Simulation summary

LDA run on HfPPd [P-62m], in the HfPdAs lattice finished: calculated band gap = 0.00 eV
r²SCAN run on ordered Mg0.375Zn0.625S [R3m] finished: mean electron effective mass = 0.22 m_e
PET-MAD-S 1.6 (machine-learned potential) run on AgCaLaSSe2 [Cmcm] (remark: without LO-TO splitting) finished: highest zone-center phonon frequency = 234 cm-1
PBEsol+D3(BJ) run on AsOF [P21], -1% biaxial strain in the (010) plane finished: hole mass (harmonic mean over directions) = 1.776 m_e